Simulation summary

At the r2SCAN level, YPd8 [No. 139] shows a V/N of 15.9 Å³ per atom.